Simulation summary

With HSE, we obtain for monoclinic Cd2Ge2As3P in C2 a calculated minimum direct band gap of 0.82 eV and a calculated band gap with SOC of 0.77 eV.
With HSE, we obtain for orthorhombic VCuRb2S4 in Fddd a calculated minimum direct band gap of 2.59 eV and a calculated band gap with SOC of 2.32 eV.
Calculations on monoclinic Ti3Bi2La2O12 in Pc with HSE yield a calculated minimum direct band gap of 3.89 eV and a calculated band gap with SOC of 3.76 eV.
Calculations on tetragonal CdRb2SiSe4 in I-42m with HSE yield a calculated minimum direct band gap of 3.43 eV and a calculated band gap with SOC of 3.30 eV.